Calculated properties

When the Langmuir–Hinshelwood step EtCp_ad + O_ad → cyclo[C(CH2CH3)CCHCHCH]_ad + OH_ad on Ru(10-15) is calculated with rev-vdW-DF2, the C-H distance in the transition state (breaking bond) is 1.53 Å, the H-O distance in the transition state (forming bond) is 1.17 Å, the magnitude of the transition state's imaginary frequency (rigid slab) is 1136 cm-1, the net Bader charge on the adsorbate in the transition state is -1.17 e and the zero-point correction to the forward barrier is -0.18 eV.